We ran r2SCAN+U on the aluminum chromium tungsten oxide AlCrWO₆ (P3̄1c) and found that its Al–O nearest-neighbor distance is 1.90 Å, its W–O nearest-neighbor distance is 1.92 Å and its Cr–O nearest-neighbor distance is 2.02 Å.

We ran r2SCAN+rVV10 on the cesium yttrium selenide CsYSe₄ (P4/nbm) and found that its Se–Se nearest-neighbor distance is 2.40 Å, its Y–Se nearest-neighbor distance is 2.97 Å and its Cs–Se nearest-neighbor distance is 3.68 Å.

We ran DFT-r2SCAN on the sodium uranium hafnium selenide Na₂UHfSe₄ (P2/m) and found that its Hf–Se nearest-neighbor distance is 2.74 Å, its U–Se nearest-neighbor distance is 2.90 Å and its Na–Se nearest-neighbor distance is 2.91 Å.

When K₂TiI₂Br₄ (C2/m) is calculated with r2SCAN+rVV10, the Ti–Br nearest-neighbor distance is 2.50 Å, the Ti–I nearest-neighbor distance is 2.78 Å and the K–Br nearest-neighbor distance is 3.40 Å.

We ran r2SCAN+rVV10 on the sodium cerium indium sulfide NaCeIn₄S₈ (R3m) and found that its In–S nearest-neighbor distance is 2.52 Å, its Na–S nearest-neighbor distance is 2.59 Å and its Ce–S nearest-neighbor distance is 2.76 Å.

We ran r2SCAN+rVV10 on C₄H₁₀DyN₃O₁₂ (P1̄) and found that its O–H nearest-neighbor distance is 0.97 Å, its N–H nearest-neighbor distance is 1.03 Å, its C–H nearest-neighbor distance is 1.09 Å, its O–N nearest-neighbor distance is 1.23 Å, its C–O nearest-neighbor distance is 1.25 Å and its Dy–O nearest-neighbor distance is 2.24 Å.

When PbCd(SeO4)2 (R-3) is calculated with DFT-r2SCAN, the Se–O nearest-neighbor distance is 1.65 Å, the Cd–O nearest-neighbor distance is 2.31 Å and the Pb–O nearest-neighbor distance is 2.85 Å.

We ran DFT-r2SCAN on Na₂SeO₄ (Cmcm) and found that its Se–O nearest-neighbor distance is 1.64 Å and its Na–O nearest-neighbor distance is 2.29 Å.

We ran r2SCAN+U+rVV10 on Ti2I3Cl3 (Amm2) and found that its Ti–Cl nearest-neighbor distance is 2.45 Å and its Ti–I nearest-neighbor distance is 2.79 Å.

When Sc6C3Se2 (C2/m) is calculated with DFT-r2SCAN, the Sc–C nearest-neighbor distance is 2.28 Å and the Sc–Se nearest-neighbor distance is 2.73 Å.

We ran DFT-r2SCAN on the barium copper silicide BaCu₃Si₂ (C2/m) and found that its Cu–Si nearest-neighbor distance is 2.35 Å and its Ba–Si nearest-neighbor distance is 3.27 Å.

We ran r2SCAN+U on Ce₃O₄Te (P4/mmm) and found that its Ce–O nearest-neighbor distance is 2.30 Å and its Ce–Te nearest-neighbor distance is 3.52 Å.

We ran DFT-r2SCAN on Sn₃(P₂O₇)₂ (P2₁/c) and found that its P–O nearest-neighbor distance is 1.50 Å and its Sn–O nearest-neighbor distance is 2.01 Å.

When Y2ZrSe5 (Cmcm) is calculated with r2SCAN+rVV10, the Zr–Se nearest-neighbor distance is 2.58 Å and the Y–Se nearest-neighbor distance is 2.77 Å.

When the rubidium osmium fluoride RbOsF₈ (P4/nmm) is calculated with DFT-r2SCAN, the Os–F nearest-neighbor distance is 1.89 Å and the Rb–F nearest-neighbor distance is 3.00 Å.

We ran r2SCAN+rVV10 on the rubidium sodium iridium chloride Rb₂NaIrCl₆ (P3̄m1) and found that its Ir–Cl nearest-neighbor distance is 2.37 Å, its Na–Cl nearest-neighbor distance is 2.69 Å and its Rb–Cl nearest-neighbor distance is 3.38 Å.